DFT results

Within DFT-PBE, ordered CdS0.5Se0.5 (R-3m) is found to have a bulk modulus of 66 GPa.